Relaxed structures from a DFT study of Cl on O's site in amorphous InGaZnO4 of low density (5.53 g/cm³)

They can include metastable forms and reference structures, such as a clean host or a free molecule. Learned potentials proposed many of the starting structures, and made any amorphous part.

A periodic cell (ClGa24In24O95Zn24, charge +1), relaxed in r2SCAN:
168
Lattice="13.2654 0 0 0 13.2654 0 0 0 13.2654" pbc="T T T"
In 7.633 1.77 0.118
O 11.39 3.08 0.232
Ga 2.829 1.736 0.359
Zn 10.43 9.548 0.63
Zn 13.13 2.27 0.779
O 6.744 8.675 0.764
O 5.564 4.215 0.993
O 3.646 8.71 1.035
O 8.749 10.759 1.003
O 6.29 0.449 1.072
O 8.037 5.731 1.213
O 4.199 11.961 1.22
Zn 10.045 5.969 1.252
In 10.056 12.441 1.304
O 1.941 0.419 1.368
In 5.17 10.026 1.366
Ga 2.35 11.863 1.4
Zn 3.744 4.676 1.636
O 9.463 7.837 1.733
O 12.149 12.578 1.738
O 3.252 2.836 1.77
Ga 7.616 7.437 1.766
O 8.187 2.784 1.88
Zn 10.242 3.046 1.883
Ga 7.153 4.297 1.891
O 11.277 9.831 2.322
Ga 5.427 12.997 2.508
O 10.23 1.255 2.601
O 10.737 4.766 2.586
O 0.161 2.17 2.711
Zn 3.418 7.874 2.724
O 1.431 11.008 2.706
Zn 8.092 10.713 2.846
O 4.03 6.042 2.929
Zn 12.715 10.926 2.966
O 6.17 11.169 2.958
In 2.308 1.59 3.14
Ga 10.254 8.625 3.217
O 9.19 12.248 3.33
In 12.082 0.714 3.387
O 6.663 7.388 3.355
O 3.908 9.826 3.519
O 3.911 0.247 3.55
O 6.712 4.566 3.702
In 8.469 0.946 3.818
O 6.447 0.502 4.007
Ga 5.537 6.041 3.95
O 11.296 7.383 4.085
O 2.085 8.019 4.078
O 8.813 9.382 4.054
Ga 1.973 9.912 4.135
Ga 11.057 5.546 4.177
Zn 0.03 3.177 4.534
Ga 5.263 10.523 4.518
O 12.188 12.276 4.514
O 0.038 9.753 4.573
O 1.891 2.713 4.759
O 8.982 2.702 4.937
Ga 8.069 4.295 4.938
Zn 7.494 8.282 4.879
Zn 10.241 11.79 4.94
O 9.395 5.612 5.024
Ga 4.924 0.317 5.104
O 12.473 4.835 5.14
O 11.943 1.904 5.186
O 4.82 6.291 5.617
O 6.003 9.318 5.635
In 2.832 6.995 5.665
In 12.135 8.447 5.673
O 2.052 11.011 5.675
O 4.922 11.861 5.778
O 9.44 0.175 5.86
Ga 10.347 1.853 5.991
O 10.929 10.339 5.979
In 13.203 11.295 6.065
O 4.396 1.655 6.194
O 2.026 5.168 6.259
In 3.001 3.336 6.382
O 7.267 4.56 6.538
O 0.358 7.24 6.492
Ga 0.22 5.433 6.575
O 7.72 7.391 6.602
Ga 9.275 6.459 6.706
O 10.65 7.657 7.086
O 2.936 8.549 7.12
In 3.553 10.779 7.069
Zn 5.844 5.715 7.18
O 7.194 1.768 7.496
Zn 8.566 0.353 7.607
Ga 5.469 2.238 7.551
O 1.607 2.409 7.603
O 4.721 3.962 7.619
In 6.483 8.839 7.608
O 12.951 9.772 7.642
In 10.104 9.571 7.693
O 9.958 2.113 7.79
O 9.741 5.079 7.82
Zn 1.028 8.455 7.823
O 12.996 12.403 7.881
In 8.335 3.504 7.979
O 8.136 10.028 7.96
O 2.787 12.323 8.219
In 1.181 0.51 8.349
O 12.981 4.798 8.253
O 5.621 7.143 8.598
O 4.828 9.894 8.58
Ga 0.66 3.35 8.904
Ga 12.644 10.965 9.046
In 3.627 8.01 9.057
O 4.962 1.805 9.296
In 11.092 5.44 9.298
O 10.838 10.616 9.33
O 7.925 12.883 9.252
O 12.973 1.801 9.39
Zn 11.06 2.104 9.434
Cl 2.886 5.652 9.392
O 7.123 4.176 9.511
Zn 5.152 4.002 9.592
O 1.552 8.349 9.631
Zn 7.987 10.911 9.589
Zn 6.273 0.503 9.788
Ga 3.173 12.315 10.013
O 2.053 0.452 10.341
O 1.86 3.124 10.292
O 11.632 7.255 10.255
O 11.167 3.786 10.503
Zn 6.224 7.409 10.536
O 4.977 12.373 10.483
Zn 3.513 1.952 10.601
O 9.207 6.071 10.574
O 6.99 9.248 10.612
O 10.145 0.963 10.655
In 5.088 10.209 10.769
O 2.995 10.653 10.777
O 0.005 10.962 10.769
In 0.349 7.224 10.877
Ga 7.911 4.889 11.027
O 4.382 8.165 11.06
Zn 0.678 1.636 11.214
Zn 10.55 10.55 11.202
Ga 8.731 13.224 11.171
O 8.704 11.371 11.319
O 4.367 3.815 11.358
O 7.027 0.642 11.649
O 0.334 5.339 11.632
Ga 10.274 7.178 11.6
Ga 1.447 10.15 11.595
O 6.459 5.921 11.651
In 2.2 4.445 11.862
O 9.757 8.854 12.133
Zn 11.853 4.534 12.219
Zn 10.86 1.619 12.311
O 7.433 3.58 12.293
O 1.303 8.444 12.306
O 3.937 1.121 12.351
O 12.721 0.902 12.508
Ga 5.696 4.429 12.474
In 7.782 9.865 12.585
In 5.332 12.877 12.646
In 3.206 7.61 12.687
O 5.829 10.823 12.687
O 1.43 2.725 12.894
O 11 6.149 12.904
O 11.14 11.19 12.888
In 12.899 12.202 13.017
O 9.328 0.525 13.111
O 1.474 11.309 13.098
O 3.17 5.647 13.225

A periodic cell (ClGa24In24O95Zn24, charge +1), relaxed in HSE06:
168
Lattice="13.2654 0 0 0 13.2654 0 0 0 13.2654" pbc="T T T"
In 7.625 1.769 0.118
O 11.399 3.079 0.244
Ga 2.828 1.732 0.36
Zn 10.435 9.56 0.623
Zn 13.138 2.277 0.784
O 6.761 8.713 0.777
O 5.564 4.241 0.986
O 3.671 8.688 1.019
O 8.758 10.775 0.998
O 6.268 0.462 1.066
O 8.032 5.756 1.195
O 4.191 11.952 1.225
Zn 10.046 5.982 1.256
In 10.038 12.452 1.314
O 1.953 0.423 1.386
In 5.163 10.03 1.356
Ga 2.346 11.869 1.412
Zn 3.74 4.69 1.619
O 9.465 7.845 1.735
O 3.244 2.843 1.759
O 8.191 2.817 1.83
Ga 7.621 7.454 1.761
O 12.115 12.586 1.751
Zn 10.233 3.049 1.888
Ga 7.157 4.319 1.871
O 11.299 9.811 2.312
Ga 5.431 12.997 2.506
O 10.21 1.262 2.638
O 10.728 4.776 2.595
O 0.16 2.141 2.721
Zn 3.412 7.867 2.714
O 1.432 10.999 2.708
Zn 8.091 10.716 2.843
O 4.037 6.041 2.929
O 6.162 11.168 2.949
Zn 12.716 10.918 2.979
In 2.322 1.607 3.137
Ga 10.265 8.626 3.211
O 6.673 7.386 3.347
O 9.197 12.243 3.34
In 12.063 0.714 3.4
O 3.926 0.27 3.542
O 3.908 9.818 3.512
O 6.737 4.582 3.688
In 8.477 0.914 3.874
Ga 5.547 6.042 3.937
O 6.457 0.488 4.011
O 8.823 9.382 4.039
O 11.29 7.39 4.103
O 2.096 8.012 4.086
Ga 1.974 9.901 4.136
Ga 11.073 5.553 4.179
Zn 0.033 3.162 4.53
Ga 5.254 10.522 4.508
O 12.203 12.278 4.523
O 0.039 9.748 4.586
O 1.904 2.71 4.758
O 8.969 2.694 4.947
Ga 8.081 4.3 4.933
Zn 7.498 8.292 4.87
Zn 10.258 11.792 4.955
Ga 4.926 0.314 5.099
O 12.492 4.832 5.127
O 9.425 5.59 5.05
O 11.933 1.902 5.19
O 4.827 6.3 5.598
O 6.016 9.338 5.628
In 2.845 6.985 5.658
In 12.129 8.453 5.686
O 2.061 10.989 5.678
O 4.902 11.856 5.763
O 9.443 0.183 5.869
Ga 10.343 1.865 5.999
O 10.93 10.336 5.996
In 13.222 11.289 6.062
O 4.401 1.645 6.193
O 2.037 5.168 6.26
In 2.995 3.326 6.384
O 7.284 4.581 6.531
O 0.334 7.23 6.488
Ga 0.229 5.429 6.567
O 7.737 7.412 6.593
Ga 9.278 6.465 6.712
O 10.638 7.677 7.087
O 2.949 8.525 7.114
In 3.554 10.778 7.071
Zn 5.834 5.71 7.163
O 7.193 1.793 7.492
Ga 5.464 2.235 7.549
Zn 8.556 0.384 7.621
O 1.614 2.392 7.604
O 4.718 3.951 7.594
In 6.475 8.841 7.59
O 12.986 9.775 7.628
In 10.079 9.575 7.687
O 9.95 2.137 7.791
Zn 1.038 8.436 7.809
O 9.728 5.103 7.854
O 13.016 12.393 7.871
In 8.327 3.526 7.972
O 8.122 10.012 7.979
O 12.985 4.782 8.236
O 2.784 12.31 8.219
In 1.185 0.501 8.345
O 5.63 7.159 8.585
O 4.816 9.888 8.576
Ga 0.653 3.334 8.895
In 3.634 7.992 9.046
Ga 12.648 10.952 9.027
O 4.96 1.81 9.292
In 11.101 5.428 9.306
O 10.848 10.594 9.314
O 7.916 12.891 9.259
O 12.975 1.783 9.374
Zn 11.061 2.101 9.441
Cl 2.96 5.623 9.405
O 7.117 4.171 9.505
Zn 5.141 4.003 9.591
O 1.567 8.261 9.608
Zn 7.961 10.92 9.594
Zn 6.261 0.504 9.808
Ga 3.171 12.31 10.008
O 2.058 0.452 10.321
O 1.842 3.13 10.291
O 11.636 7.229 10.267
O 11.223 3.788 10.501
Zn 6.212 7.422 10.536
O 4.969 12.363 10.484
Zn 3.508 1.952 10.607
O 9.214 6.04 10.607
O 6.97 9.269 10.635
O 10.12 0.99 10.67
O 0.005 10.936 10.745
In 5.068 10.206 10.774
O 2.984 10.664 10.797
In 0.344 7.229 10.885
Ga 7.89 4.885 11.023
O 4.366 8.171 11.052
Zn 0.676 1.624 11.205
Zn 10.553 10.541 11.193
Ga 8.726 13.225 11.174
O 8.713 11.375 11.315
O 4.354 3.792 11.37
O 6.433 5.909 11.627
Ga 10.272 7.171 11.606
Ga 1.434 10.177 11.617
O 7.025 0.63 11.664
O 0.355 5.364 11.659
In 2.193 4.439 11.859
O 9.751 8.851 12.127
Zn 11.863 4.547 12.232
Zn 10.862 1.612 12.33
O 7.409 3.568 12.277
O 1.307 8.459 12.288
O 3.919 1.093 12.354
O 12.723 0.894 12.51
Ga 5.685 4.421 12.466
In 7.782 9.888 12.586
In 5.326 12.874 12.65
In 3.194 7.614 12.673
O 5.819 10.832 12.685
O 1.436 2.717 12.889
O 11.009 6.162 12.913
O 11.146 11.194 12.88
O 9.322 0.53 13.127
O 1.443 11.325 13.117
In 12.878 12.214 13.055
O 3.154 5.659 13.204
